DFT results

We ran HSE06 on a vacancy of Te in free-standing monolayer 2H-MoTe2 (remark: may be a broken-symmetry spin state; such sites, shapes and spins missed their lab check) and found that its net spin moment (charge -1) is 1 μB.
We ran HSE06 on a missing Si atom near the interface of SiO2 with Si(001) (model 3) (8.8 Å into the Si from interface 2, at a site bonded to 4 Si) (remark: one site in one model) and found that its net spin moment (charge state +1) is 1 μB, its shortest distance across the vacancy, Si-Si (charge state +1) is 2.93 Å and its largest Hirshfeld spin of one atom, on Si (charge state +1) is 0.44 μB.
When a missing N atom near the SiO2-on-Si3N4 interface (z = 1.8 Å into a-Si3N4 (z = 0 at interface 1), bonding neighbors: 3 Si) is calculated with HSE06 (remark: one site in one model; the defect moves or rebonds away from this site), the net spin moment (charge state +1) is 0.00 μB and the shortest distance across the vacancy, Si-Si (charge state +1) is 3.01 Å.
When V_O near the SiO2/4H-SiC(11-20) interface (z = 2.0 Å into a-SiO2 (z = 0 at interface 1), bonding neighbors: 2 Si) is calculated with HSE06 (remark: one site in one model), the net spin moment (charge state 0) is 0.00 μB and the shortest distance across the vacancy, Si-Si (charge state 0) is 2.33 Å.
When interstitial hydrogen near the interface between amorphous HfO2 and the underlying amorphous InGa3Zn2O8 (distance to interface 2 = 6.0 Å, in a-HfO2, CN(O) = 1 at q = +1, CN(Hf) = 2 at q = -1) is calculated with HSE06 (remark: one site in one model), the net spin moment (charge state +1) is 0.00 μB, the length of the H atom's shortest bond, to O (charge state +1) is 0.981 Å and the intrinsic atomic orbital (IAO) charge of the H atom (charge state +1) is 0.36 e.
When substitutional N on one S site with an adjacent S vacancy on the opposite side of free-standing monolayer 2H-MoS2 is calculated with HSE06 (remark: such sites, shapes and spins missed their lab check), the net spin moment (charge +1) is 0.0 μB, the distance from the N atom to its nearest neighbour, Mo (charge +1) is 1.92 Å, the Bader charge of the N atom (charge +1) is -1.34 e, the net spin moment (charge 0) is 1 μB, the distance from the N atom to its nearest neighbour, Mo (charge 0) is 1.92 Å and the Bader charge of the N atom (charge 0) is -1.33 e.
When oxygen vacancy near the a-HfO2/a-InGaZn4O7 interface (distance to interface 1 = 5.5 Å, in a-InGaZn4O7, nearest neighbors 1 × In, 3 × Zn) is calculated with HSE06 (remark: one site in one model), the net spin moment (charge state +2) is 0.00 μB and the shortest distance across the vacancy, Zn-In (charge state +2) is 3.45 Å.
When the vacancy V_W in free-standing ML 2H-WS2 (2% tensile biaxial strain) is calculated with HSE06 (remark: such sites, shapes and spins missed their lab check), the net spin moment (charge +1) is 1 μB, the net spin moment (charge 0) is 0.0 μB and the net spin moment (charge -1) is 1 μB.
We ran HSE06 on Cl substituting for an inner N atom in freestanding single-layer MoSi2N4 (remark: such sites, shapes and spins missed their lab check) and found that its net spin moment (charge +1) is 1 μB, its distance from the Cl atom to its nearest neighbour, Mo (charge +1) is 2.30 Å, its Bader charge of the Cl atom (charge +1) is -0.54 e, its net spin moment (charge 0) is 0.0 μB, its distance from the Cl atom to its nearest neighbour, Mo (charge 0) is 2.31 Å and its Bader charge of the Cl atom (charge 0) is -0.50 e.
We ran HSE06 on oxygen vacancy near the interface of germanium (001) with GeO2 (0.8 Å into the Ge from interface 2, at a site bonded to 2 Ge) (remark: one site in one model) and found that its net spin moment (charge state -1) is 1 μB, its shortest distance across the vacancy, Ge-Ge (charge state -1) is 2.68 Å and its largest Hirshfeld spin of one atom, on Ge (charge state -1) is 0.13 μB.
We ran HSE06 on an N DB with two Si back bonds near the Si3N4/GaN interfaces on the polar faces (depth 3.3 Å in a-Si3N4 from interface 1 with the Ga face (0001) of GaN) (remark: one site in one model) and found that its net spin moment (charge state 0) is 1 μB, its length of the N atom's shortest bond, to Si (charge state 0) is 1.7 Å, its intrinsic atomic orbital (IAO) charge of the N atom (charge state 0) is -0.80 e and its largest Hirshfeld spin of one atom, on N (charge state 0) is 0.69 μB.
When O vacancy with added H near the amorphous Al2O3/amorphous In3GaZn2O8 interface (0.4 Å deep in a-In3GaZn2O8, measured from interface 1) is calculated with HSE06 (remark: one site in one model), the net spin moment (charge state +1) is 0.00 μB, the length of the H atom's shortest bond, to Ga (charge state +1) is 1.637 Å and the intrinsic atomic orbital (IAO) charge of the H atom (charge state +1) is -0.29 e.
When B-for-In substitution in a freestanding monolayer of InSe is calculated with HSE06 (remark: such sites, shapes and spins missed their lab check), the net spin moment (charge +2) is 0.0 μB, the distance from the B atom to its nearest neighbour, Se (charge +2) is 1.97 Å, the Bader charge of the B atom (charge +2) is 0.92 e, the net spin moment (charge +1) is 1 μB, the distance from the B atom to its nearest neighbour, Se (charge +1) is 2.05 Å and the Bader charge of the B atom (charge +1) is 0.54 e.
We ran HSE06 on Ru on Hf's site in free-standing monolayer 1T-HfS2 (remark: such sites, shapes and spins missed their lab check) and found that its net spin moment (charge 0) is 2 μB, its distance from the Ru atom to its nearest neighbour, S (charge 0) is 2.40 Å, its Bader charge of the Ru atom (charge 0) is 1.02 e, its net spin moment (charge -1) is 1 μB, its distance from the Ru atom to its nearest neighbour, S (charge -1) is 2.47 Å and its Bader charge of the Ru atom (charge -1) is 0.84 e.
When interstitial H near the interface of SiO2 on Si0.75Ge0.25(110) strained to Si (8.5 Å into the Si0.75Ge0.25 from interface 2, bonded to 2 Si at charge +1, bonded to 1 Si at charge -1) is calculated with HSE06 (remark: one site in one model), the net spin moment (charge state +1) is 0.00 μB, the length of the H atom's shortest bond, to Si (charge state +1) is 1.595 Å and the intrinsic atomic orbital (IAO) charge of the H atom (charge state +1) is -0.12 e.
When interstitial H near the interface of Si3N4 on Si(111) (3.3 Å into the amorphous Si3N4 from interface 1, bonded to 1 N at charge +1, bonded to 1 Si at charge -1) is calculated with HSE06 (remark: one site in one model), the net spin moment (charge state -1) is 0.00 μB, the length of the H atom's shortest bond, to Si (charge state -1) is 1.471 Å and the intrinsic atomic orbital (IAO) charge of the H atom (charge state -1) is -0.21 e.
We ran r²SCAN on a-SiOₓ with x = 1.5 and one extra Mo atom (charge state 0, averaged over cells) (remark: the glass is a bond-switching model; an electronic state is unsure) and found that its net spin moment (at the transition state of migration) is 1 μB, its distance from Mo to its nearest atom (at the transition state of migration) is 1.93 Å and its strain energy of the glass (at the transition state of migration) is 5.76 eV.
We ran HSE06 on Ga-doped puckered SnS monolayer, Ga on the Sn sublattice, free-standing (remark: such sites, shapes and spins missed their lab check) and found that its net spin moment (charge -1) is 0.0 μB, its distance from the Ga atom to its nearest neighbour, S (charge -1) is 2.63 Å and its Bader charge of the Ga atom (charge -1) is 0.59 e.
We ran HSE06 on free-standing 2H-WTe2 monolayer with Re at the W site (remark: such sites, shapes and spins missed their lab check) and found that its net spin moment (charge -1) is 0.0 μB, its distance from the Re atom to its nearest neighbour, Te (charge -1) is 2.61 Å and its Bader charge of the Re atom (charge -1) is 0.13 e.
When complex of one oxygen vacancy and 2 hydrogen atoms near the a-SiO2/a-InGaZnO4 interface (5.6 Å deep in a-SiO2, measured from interface 1) is calculated with HSE06 (remark: one site in one model), the net spin moment (charge state 0) is 0.00 μB.
We ran HSE06 on interstitial H near the interface of amorphous Al2O3 on amorphous InGaZn4O7 (1.2 Å into the amorphous InGaZn4O7 from interface 1, bonded to 1 O at charge +1, bonded to 1 In at charge -1) (remark: one site in one model) and found that its net spin moment (charge state 0) is 1 μB, its intrinsic atomic orbital (IAO) charge of the H atom (charge state 0) is 0.03 e and its largest Hirshfeld spin of one atom, on H (charge state 0) is 0.58 μB.
When an O vacancy with added F near the interface of amorphous HfO2 on amorphous InGaZnO4 (0.8 Å into the amorphous InGaZnO4 from interface 1) is calculated with HSE06 (remark: one site in one model), the net spin moment (charge state +1) is 0.00 μB, the length of the F atom's shortest bond, to Zn (charge state +1) is 2.004 Å and the intrinsic atomic orbital (IAO) charge of the F atom (charge state +1) is -0.60 e.
When oxygen vacancy near the a-Al2O3/a-InGaZnO4 interface (z = 3.2 Å into a-Al2O3 (z = 0 at interface 1), bonding neighbors: 4 Al) is calculated with HSE06 (remark: one site in one model; the defect moves or rebonds away from this site), the net spin moment (charge state +2) is 0.00 μB and the shortest distance across the vacancy, Al-Al (charge state +2) is 2.77 Å.
We ran HSE06 on an N dangling bond (back-bonded to two Ga and one Al) with added H near the Al2O3/Al0.25Ga0.75N(0001) interface (1.3 Å deep in Al0.25Ga0.75N, interface 2, N-face (000-1) Al0.25Ga0.75N/Al2O3) (remark: one site in one model) and found that its net spin moment (charge state 0) is 0.00 μB.